Relaxed structures from a DFT study of OH adsorbed on Si-terminated PtSi(011) (axes b < a < c) precovered with 15.8 Si per nm²

They can include metastable forms and reference structures, such as a clean host or a free molecule. Learned potentials proposed many of the starting structures, and made any amorphous part.

A slab (HOPt48Si73), relaxed in rev-vdW-DF2 with the first 48 atoms held:
123
Lattice="13.2958 0 0 -5.9615 11.8844 0 0 0 27.5" pbc="T T F"
Si 6.135 1.099 6
Si 12.101 1.52 6
Si 1.321 4.07 6
Si 7.286 4.491 6
Si -3.494 7.041 6
Si 2.472 7.462 6
Si 4.988 10.012 6
Si -2.342 10.433 6
Pt 3.877 0.831 6.859
Pt 8.06 2.352 6.859
Pt -0.938 3.802 6.859
Pt 3.245 5.323 6.859
Pt 7.544 6.773 6.859
Pt -1.569 8.294 6.859
Pt 2.729 9.744 6.859
Pt 6.912 11.265 6.859
Pt 10.164 0.376 7.21
Pt 1.167 1.826 7.21
Pt 5.35 3.347 7.21
Pt 9.648 4.797 7.21
Pt 0.535 6.318 7.21
Pt 4.834 7.768 7.21
Pt -4.279 9.289 7.21
Pt 0.019 10.739 7.21
Si 7.906 0.108 8.069
Si 10.422 2.658 8.069
Si 3.091 3.079 8.069
Si 5.607 5.629 8.069
Si -1.723 6.051 8.069
Si 0.793 8.601 8.069
Si 6.758 9.022 8.069
Si -4.021 11.572 8.069
Si 4.608 0.151 9.099
Si 7.124 2.701 9.099
Si -0.206 3.122 9.099
Si 2.31 5.672 9.099
Si 8.275 6.093 9.099
Si -2.505 8.643 9.099
Si 3.461 9.065 9.099
Si 5.977 11.615 9.099
Pt 0.567 0.984 9.958
Pt 4.866 2.433 9.958
Pt 9.049 3.955 9.958
Pt 0.051 5.405 9.958
Pt 4.234 6.926 9.958
Pt 8.533 8.376 9.958
Pt -0.58 9.897 9.958
Pt 3.719 11.347 9.958
Pt 6.95 0.437 10.284
Pt 11.154 1.952 10.334
Pt 2.11 3.406 10.29
Pt 6.338 4.924 10.327
Pt -2.684 6.369 10.325
Pt 1.507 7.91 10.333
Pt 5.803 9.356 10.298
Pt -3.292 10.863 10.294
Si 2.884 1.292 11.089
Si 8.891 1.695 11.118
Si -1.904 4.253 11.136
Si 4.07 4.655 11.101
Si 6.582 7.221 11.126
Si 7.744 10.603 11.115
Si -0.753 7.643 11.156
Si 1.761 10.203 11.16
Si -0.372 1.258 12.245
Si 5.542 1.716 12.215
Si 8.118 4.292 12.246
Si 0.729 4.662 12.227
Si 3.234 7.227 12.173
Si 9.255 7.607 12.223
Si -1.51 10.239 12.199
Si 4.381 10.611 12.228
Pt 5.196 8.443 13.023
Pt 10.658 0.936 13.14
Pt 1.535 2.597 13.138
Pt 0.979 6.885 13.105
Pt -3.81 9.865 13.072
Pt 0.441 11.524 13.05
Pt 3.563 0.471 13.231
Pt 5.802 3.902 13.168
Pt 10.054 5.585 13.237
Pt 7.976 2.064 13.314
Pt -1.196 3.456 13.342
Pt 3.121 5.013 13.3
Pt 7.255 6.383 13.343
Pt 6.763 10.827 13.344
Pt -1.623 8.068 13.385
Pt 2.481 9.38 13.365
Si 3.787 2.754 14.089
Si 7.611 8.644 14.137
Si 1.294 0.252 14.204
Si 9.855 3.284 14.23
Si -0.961 5.782 14.217
Si 4.942 6.285 14.173
Si 2.678 11.728 14.247
Si 0.185 9.425 14.299
Si 4.351 8.584 15.445
Si 5.872 0.008 15.51
Si 1.044 2.106 15.641
Si 6.245 3.311 15.639
Si 1.185 6.382 15.603
Si -3.318 9.657 15.555
Si 10.907 0.416 15.66
Si 11.991 2.503 15.693
Si 6.795 5.584 15.704
Si 10.17 5.632 15.739
Si 6.046 10.219 15.701
Si -2.472 11.824 15.748
Si 2.015 8.606 15.842
Si 3.095 5.059 15.857
Si 8.174 2.059 15.958
Si -1.473 8.264 15.975
Si 4.006 2.943 16.402
Si 7.952 8.988 16.499
Si 4.784 6.563 16.627
Si 2.791 11.758 16.629
Si 10.029 3.461 16.72
Si 0.197 9.834 16.738
Si -0.93 6.075 16.767
Si 8.419 6.726 16.954
Si 2.564 1.379 17.41
O 8.533 6.427 18.583
H 8.868 5.548 18.835

A slab (HOPt48Si73), relaxed in rev-vdW-DF2 with the first 48 atoms held:
123
Lattice="13.2958 0 0 -5.9615 11.8844 0 0 0 27.5" pbc="T T F"
Si 6.135 1.099 6
Si 12.101 1.52 6
Si 1.321 4.07 6
Si 7.286 4.491 6
Si -3.494 7.041 6
Si 2.472 7.462 6
Si 4.988 10.012 6
Si -2.342 10.433 6
Pt 3.877 0.831 6.859
Pt 8.06 2.352 6.859
Pt -0.938 3.802 6.859
Pt 3.245 5.323 6.859
Pt 7.544 6.773 6.859
Pt -1.569 8.294 6.859
Pt 2.729 9.744 6.859
Pt 6.912 11.265 6.859
Pt 10.164 0.376 7.21
Pt 1.167 1.826 7.21
Pt 5.35 3.347 7.21
Pt 9.648 4.797 7.21
Pt 0.535 6.318 7.21
Pt 4.834 7.768 7.21
Pt -4.279 9.289 7.21
Pt 0.019 10.739 7.21
Si 7.906 0.108 8.069
Si 10.422 2.658 8.069
Si 3.091 3.079 8.069
Si 5.607 5.629 8.069
Si -1.723 6.051 8.069
Si 0.793 8.601 8.069
Si 6.758 9.022 8.069
Si -4.021 11.572 8.069
Si 4.608 0.151 9.099
Si 7.124 2.701 9.099
Si -0.206 3.122 9.099
Si 2.31 5.672 9.099
Si 8.275 6.093 9.099
Si -2.505 8.643 9.099
Si 3.461 9.065 9.099
Si 5.977 11.615 9.099
Pt 0.567 0.984 9.958
Pt 4.866 2.433 9.958
Pt 9.049 3.955 9.958
Pt 0.051 5.405 9.958
Pt 4.234 6.926 9.958
Pt 8.533 8.376 9.958
Pt -0.58 9.897 9.958
Pt 3.719 11.347 9.958
Pt 6.951 0.44 10.287
Pt 11.154 1.951 10.329
Pt 2.112 3.408 10.293
Pt 6.338 4.924 10.32
Pt -2.681 6.371 10.33
Pt 1.506 7.908 10.329
Pt 5.803 9.355 10.309
Pt -3.293 10.863 10.291
Si 2.886 1.291 11.083
Si 8.893 1.696 11.125
Si -1.903 4.252 11.135
Si 4.073 4.655 11.109
Si 6.581 7.22 11.125
Si 1.757 10.204 11.146
Si 7.745 10.603 11.124
Si -0.752 7.644 11.164
Si -0.366 1.254 12.246
Si 5.543 1.713 12.212
Si 8.124 4.292 12.248
Si 0.732 4.653 12.222
Si 3.242 7.226 12.177
Si 9.259 7.602 12.221
Si -1.506 10.237 12.2
Si 4.382 10.602 12.224
Pt 10.655 0.932 13.118
Pt 1.543 2.596 13.141
Pt 0.975 6.877 13.088
Pt 5.192 8.448 13.053
Pt -3.81 9.861 13.061
Pt 0.442 11.529 13.055
Pt 3.564 0.466 13.223
Pt 5.8 3.901 13.151
Pt 10.06 5.586 13.244
Pt 7.978 2.069 13.325
Pt -1.192 3.446 13.337
Pt 3.125 5.017 13.31
Pt 7.254 6.38 13.336
Pt 2.469 9.376 13.337
Pt -1.617 8.073 13.402
Pt 6.768 10.831 13.362
Si 3.795 2.75 14.084
Si 7.617 8.639 14.134
Si 1.305 0.253 14.208
Si 9.865 3.282 14.234
Si -0.952 5.774 14.212
Si 4.95 6.28 14.191
Si 2.684 11.72 14.232
Si 0.194 9.429 14.305
Si 4.394 8.559 15.488
Si -3.275 9.631 15.537
Si -0.053 11.868 15.531
Si 10.941 0.405 15.624
Si 1.067 2.107 15.648
Si 6.278 3.298 15.623
Si 1.22 6.365 15.581
Si 12.014 2.498 15.689
Si 6.826 5.573 15.7
Si 10.194 5.62 15.745
Si 6.076 10.208 15.728
Si -2.437 11.803 15.733
Si 2.05 8.591 15.807
Si 3.126 5.046 15.877
Si 8.199 2.041 15.97
Si -1.437 8.242 15.997
Si 4.038 2.923 16.394
Si 7.995 8.974 16.488
Si 2.828 11.733 16.61
Si 10.054 3.447 16.725
Si 4.824 6.533 16.653
Si -0.892 6.042 16.757
Si 0.246 9.803 16.75
Si 8.447 6.714 16.96
Si 2.597 1.353 17.4
O 8.558 6.419 18.589
H 8.892 5.54 18.843

A slab (HOPt48Si73), relaxed in rev-vdW-DF2 with the first 48 atoms held:
123
Lattice="13.2958 0 0 -5.9615 11.8844 0 0 0 27.5" pbc="T T F"
Si 6.135 1.099 6
Si 12.101 1.52 6
Si 1.321 4.07 6
Si 7.286 4.491 6
Si -3.494 7.041 6
Si 2.472 7.462 6
Si 4.988 10.012 6
Si -2.342 10.433 6
Pt 3.877 0.831 6.859
Pt 8.06 2.352 6.859
Pt -0.938 3.802 6.859
Pt 3.245 5.323 6.859
Pt 7.544 6.773 6.859
Pt -1.569 8.294 6.859
Pt 2.729 9.744 6.859
Pt 6.912 11.265 6.859
Pt 10.164 0.376 7.21
Pt 1.167 1.826 7.21
Pt 5.35 3.347 7.21
Pt 9.648 4.797 7.21
Pt 0.535 6.318 7.21
Pt 4.834 7.768 7.21
Pt -4.279 9.289 7.21
Pt 0.019 10.739 7.21
Si 7.906 0.108 8.069
Si 10.422 2.658 8.069
Si 3.091 3.079 8.069
Si 5.607 5.629 8.069
Si -1.723 6.051 8.069
Si 0.793 8.601 8.069
Si 6.758 9.022 8.069
Si -4.021 11.572 8.069
Si 4.608 0.151 9.099
Si 7.124 2.701 9.099
Si -0.206 3.122 9.099
Si 2.31 5.672 9.099
Si 8.275 6.093 9.099
Si -2.505 8.643 9.099
Si 3.461 9.065 9.099
Si 5.977 11.615 9.099
Pt 0.567 0.984 9.958
Pt 4.866 2.433 9.958
Pt 9.049 3.955 9.958
Pt 0.051 5.405 9.958
Pt 4.234 6.926 9.958
Pt 8.533 8.376 9.958
Pt -0.58 9.897 9.958
Pt 3.719 11.347 9.958
Pt 6.954 0.455 10.284
Pt 11.16 1.966 10.265
Pt 2.11 3.392 10.277
Pt 6.355 4.932 10.314
Pt -2.697 6.372 10.291
Pt 1.51 7.899 10.316
Pt -3.307 10.869 10.303
Pt 5.813 9.347 10.366
Si 4.076 4.642 11.049
Si 2.906 1.282 11.105
Si 8.902 1.694 11.125
Si -1.922 4.254 11.123
Si -0.757 7.638 11.121
Si 1.762 10.206 11.091
Si 6.577 7.213 11.16
Si 7.739 10.609 11.206
Si -0.371 1.267 12.201
Si 0.74 4.668 12.206
Si 3.306 7.179 12.231
Si 9.233 7.607 12.233
Si -1.558 10.221 12.189
Si 4.446 10.54 12.212
Si 5.608 1.781 12.272
Si 8.062 4.254 12.277
Pt 10.613 0.936 12.932
Pt 0.435 11.492 13.024
Pt 1.554 2.562 13.055
Pt 10.071 5.503 13.13
Pt 0.978 6.894 13.073
Pt -3.896 9.86 13.057
Pt 2.471 9.341 13.235
Pt 3.581 0.454 13.256
Pt -1.171 3.419 13.293
Pt 3.159 4.924 13.254
Pt -1.694 8.016 13.324
Pt 5.207 8.47 13.28
Pt 8.057 2.002 13.378
Pt 7.31 6.401 13.366
Pt 6.757 11.017 13.506
Pt 5.978 3.773 13.756
Si 2.763 11.634 14.147
Si 3.804 2.733 14.183
Si -0.968 5.768 14.179
Si 4.988 6.114 14.23
Si 7.487 8.777 14.198
Si 0.202 9.306 14.161
Si 9.921 3.244 14.255
Si 1.305 0.45 14.363
Si -0.361 11.872 15.318
Si 11.386 0.023 15.439
Si -3.396 9.445 15.529
Si 0.982 2.732 15.569
Si 1.121 6.443 15.566
Si 4.441 8.457 15.646
Si 11.945 2.327 15.674
Si 10.18 5.462 15.716
Si -2.695 11.641 15.75
Si 2.707 4.757 15.787
Si 8.077 6.508 15.799
Si 2.069 8.656 15.766
Si 6.062 2.407 15.871
Si -1.456 8.27 15.937
Si 8.366 1.872 16.011
Si 6.366 4.931 16.047
Si 3.175 11.546 16.45
Si 3.721 2.702 16.596
Si 4.469 6.26 16.627
Si 7.929 8.717 16.566
Si 0.216 9.888 16.619
Si -0.99 6.09 16.747
Si 10.089 3.344 16.779
Si 5.887 9.998 16.847
Si 1.992 1.17 17.176
O 5.59 10.045 18.482
H 4.75 10.466 18.74

A slab (HOPt48Si73), relaxed in rev-vdW-DF2 with the first 48 atoms held:
123
Lattice="13.2958 0 0 -5.9615 11.8844 0 0 0 27.5" pbc="T T F"
Si 6.135 1.099 6
Si 12.101 1.52 6
Si 1.321 4.07 6
Si 7.286 4.491 6
Si -3.494 7.041 6
Si 2.472 7.462 6
Si 4.988 10.012 6
Si -2.342 10.433 6
Pt 3.877 0.831 6.859
Pt 8.06 2.352 6.859
Pt -0.938 3.802 6.859
Pt 3.245 5.323 6.859
Pt 7.544 6.773 6.859
Pt -1.569 8.294 6.859
Pt 2.729 9.744 6.859
Pt 6.912 11.265 6.859
Pt 10.164 0.376 7.21
Pt 1.167 1.826 7.21
Pt 5.35 3.347 7.21
Pt 9.648 4.797 7.21
Pt 0.535 6.318 7.21
Pt 4.834 7.768 7.21
Pt -4.279 9.289 7.21
Pt 0.019 10.739 7.21
Si 7.906 0.108 8.069
Si 10.422 2.658 8.069
Si 3.091 3.079 8.069
Si 5.607 5.629 8.069
Si -1.723 6.051 8.069
Si 0.793 8.601 8.069
Si 6.758 9.022 8.069
Si -4.021 11.572 8.069
Si 4.608 0.151 9.099
Si 7.124 2.701 9.099
Si -0.206 3.122 9.099
Si 2.31 5.672 9.099
Si 8.275 6.093 9.099
Si -2.505 8.643 9.099
Si 3.461 9.065 9.099
Si 5.977 11.615 9.099
Pt 0.567 0.984 9.958
Pt 4.866 2.433 9.958
Pt 9.049 3.955 9.958
Pt 0.051 5.405 9.958
Pt 4.234 6.926 9.958
Pt 8.533 8.376 9.958
Pt -0.58 9.897 9.958
Pt 3.719 11.347 9.958
Pt 6.963 0.461 10.319
Pt 11.153 1.959 10.277
Pt 2.135 3.426 10.324
Pt 6.337 4.931 10.257
Pt 1.511 7.908 10.281
Pt -3.295 10.871 10.262
Pt -2.666 6.386 10.36
Pt 5.816 9.365 10.365
Si 2.894 1.29 11.066
Si -1.901 4.247 11.124
Si 6.589 7.212 11.098
Si 1.755 10.204 11.104
Si 8.89 1.711 11.195
Si 4.075 4.671 11.192
Si -0.755 7.661 11.217
Si 7.747 10.61 11.219
Si 5.564 1.659 12.195
Si 0.746 4.589 12.194
Si 3.28 7.199 12.208
Si 9.29 7.548 12.22
Si -1.489 10.198 12.217
Si 4.397 10.529 12.207
Si -0.335 1.216 12.267
Si 8.158 4.253 12.268
Pt 10.588 0.913 12.932
Pt 5.738 3.916 12.938
Pt 0.915 6.852 12.925
Pt -3.865 9.839 12.941
Pt 0.48 11.508 13.1
Pt 3.595 0.411 13.183
Pt 1.607 2.573 13.171
Pt 5.228 8.447 13.179
Pt 2.459 9.312 13.245
Pt -1.162 3.371 13.287
Pt 10.107 5.556 13.321
Pt 7.277 6.33 13.268
Pt 7.945 2.115 13.493
Pt 3.095 5.066 13.492
Pt -1.624 8.115 13.559
Pt 6.76 10.879 13.576
Si 3.869 2.729 14.047
Si 7.627 8.601 14.097
Si -0.888 5.738 14.172
Si 2.731 11.677 14.171
Si 1.393 0.25 14.274
Si 9.942 3.237 14.309
Si 5.036 6.227 14.277
Si 0.278 9.387 14.362
Si 11.261 0.252 15.336
Si 1.555 6.173 15.362
Si -2.959 9.375 15.431
Si 6.586 3.08 15.517
Si -1.112 2.395 15.636
Si 7.035 5.402 15.604
Si -2.249 11.604 15.632
Si 1.24 2.149 15.694
Si 2.293 8.44 15.653
Si 4.656 8.433 15.672
Si 0.145 11.688 15.653
Si 10.401 5.465 15.832
Si 3.374 4.898 16.129
Si 6.306 10.105 16.062
Si 8.467 1.871 16.181
Si -1.158 8.054 16.183
Si 4.332 2.723 16.317
Si 8.287 8.771 16.369
Si 3.196 11.501 16.475
Si -0.559 5.776 16.638
Si 10.311 3.297 16.802
Si 5.138 6.367 16.753
Si 0.582 9.591 16.812
Si 8.61 6.53 16.945
Si 2.817 1.177 17.306
O 8.659 6.114 18.553
H 8.165 6.671 19.175

A slab (HOPt48Si73), relaxed in rev-vdW-DF2 with the first 48 atoms held:
123
Lattice="13.2958 0 0 -5.9615 11.8844 0 0 0 27.5" pbc="T T F"
Si 6.135 1.099 6
Si 12.101 1.52 6
Si 1.321 4.07 6
Si 7.286 4.491 6
Si -3.494 7.041 6
Si 2.472 7.462 6
Si 4.988 10.012 6
Si -2.342 10.433 6
Pt 3.877 0.831 6.859
Pt 8.06 2.352 6.859
Pt -0.938 3.802 6.859
Pt 3.245 5.323 6.859
Pt 7.544 6.773 6.859
Pt -1.569 8.294 6.859
Pt 2.729 9.744 6.859
Pt 6.912 11.265 6.859
Pt 10.164 0.376 7.21
Pt 1.167 1.826 7.21
Pt 5.35 3.347 7.21
Pt 9.648 4.797 7.21
Pt 0.535 6.318 7.21
Pt 4.834 7.768 7.21
Pt -4.279 9.289 7.21
Pt 0.019 10.739 7.21
Si 7.906 0.108 8.069
Si 10.422 2.658 8.069
Si 3.091 3.079 8.069
Si 5.607 5.629 8.069
Si -1.723 6.051 8.069
Si 0.793 8.601 8.069
Si 6.758 9.022 8.069
Si -4.021 11.572 8.069
Si 4.608 0.151 9.099
Si 7.124 2.701 9.099
Si -0.206 3.122 9.099
Si 2.31 5.672 9.099
Si 8.275 6.093 9.099
Si -2.505 8.643 9.099
Si 3.461 9.065 9.099
Si 5.977 11.615 9.099
Pt 0.567 0.984 9.958
Pt 4.866 2.433 9.958
Pt 9.049 3.955 9.958
Pt 0.051 5.405 9.958
Pt 4.234 6.926 9.958
Pt 8.533 8.376 9.958
Pt -0.58 9.897 9.958
Pt 3.719 11.347 9.958
Pt 6.952 0.448 10.278
Pt 11.153 1.962 10.283
Pt 2.115 3.396 10.283
Pt 6.355 4.926 10.292
Pt -2.689 6.367 10.292
Pt 1.509 7.903 10.318
Pt -3.314 10.866 10.303
Pt 5.826 9.362 10.369
Si 2.906 1.281 11.123
Si 8.889 1.703 11.119
Si -1.91 4.249 11.139
Si 4.086 4.641 11.051
Si -0.755 7.643 11.127
Si 1.769 10.204 11.119
Si 6.582 7.207 11.159
Si 7.727 10.632 11.243
Si -0.394 1.262 12.205
Si 0.759 4.675 12.196
Si 3.292 7.174 12.208
Si 9.269 7.61 12.195
Si -1.558 10.25 12.188
Si 4.428 10.541 12.207
Si 5.599 1.805 12.271
Si 8.045 4.293 12.271
Pt 10.617 0.932 12.96
Pt -3.892 9.872 13.029
Pt 0.425 11.521 13.019
Pt 1.548 2.546 13.069
Pt 10.081 5.525 13.129
Pt 0.993 6.905 13.076
Pt 5.222 8.416 13.159
Pt 3.59 0.482 13.313
Pt -1.15 3.449 13.334
Pt 3.174 4.922 13.252
Pt -1.675 8.046 13.335
Pt 2.495 9.354 13.29
Pt 8.044 2.04 13.363
Pt 7.336 6.43 13.384
Pt 6.719 10.963 13.627
Pt 5.952 3.796 13.744
Si -0.947 5.8 14.186
Si 4.989 6.126 14.225
Si 7.577 8.736 14.238
Si 0.215 9.342 14.182
Si 2.712 11.672 14.171
Si 1.313 0.411 14.299
Si 3.785 2.761 14.29
Si 9.911 3.286 14.253
Si 5.706 0.04 15.337
Si 11.169 0.266 15.387
Si 0.894 3.01 15.45
Si 4.401 8.443 15.543
Si -3.406 9.428 15.49
Si 1.131 6.538 15.584
Si 10.174 5.56 15.687
Si -2.558 11.568 15.722
Si 11.918 2.464 15.756
Si 2.717 4.848 15.776
Si 8.073 6.619 15.814
Si 2.069 8.744 15.831
Si 6.069 2.487 15.865
Si -1.444 8.29 15.934
Si 8.359 1.947 16.012
Si 6.115 10.025 16.021
Si 6.391 5.011 16.055
Si 3.115 11.611 16.51
Si 4.495 6.33 16.649
Si 2.005 1.276 16.684
Si 3.779 2.878 16.74
Si -0.975 6.108 16.75
Si 0.192 9.944 16.656
Si 10.033 3.468 16.802
Si 8.027 8.778 16.797
O 1.112 0.769 17.988
H -4.621 11.794 18.38
